gaseous CH3CHFCH3, name: 2-fluoropropane by binary-encounter-Bethe (BEB) theory on G0W0 levels//ωB97X-D3(BJ) (remark: not checked against measurements) → 200 eV total electron ionisation (EI) cross-section 7.70 Å², 500 eV total electron ionisation (EI) cross-section 4.67 Å², 1000 eV total electron ionisation (EI) cross-section 2.87 Å²
gaseous c-C4HF7, name: heptafluorocyclobutane by binary-encounter-Bethe (BEB) theory on G0W0 levels//ωB97X-D3(BJ) (remark: not checked against measurements) → 200 eV total electron ionisation (EI) cross-section 13.1 Å², 500 eV total electron ionisation (EI) cross-section 8.69 Å², 1000 eV total electron ionisation (EI) cross-section 5.55 Å²
gaseous c-C3F6, name: hexafluorocyclopropane by binary-encounter-Bethe (BEB) theory on G0W0 levels//ωB97X-D3(BJ) (remark: not checked against measurements) → 200 eV total electron ionisation (EI) cross-section 10.4 Å², 500 eV total electron ionisation (EI) cross-section 6.97 Å², 1000 eV total electron ionisation (EI) cross-section 4.46 Å²
gaseous ClF4, name: chlorine tetrafluoride by binary-encounter-Bethe (BEB) theory on G0W0 levels//ωB97X-D3(BJ) (remark: not checked against measurements) → 200 eV total electron ionisation (EI) cross-section 7.25 Å², 500 eV total electron ionisation (EI) cross-section 4.80 Å², 1000 eV total electron ionisation (EI) cross-section 3.05 Å²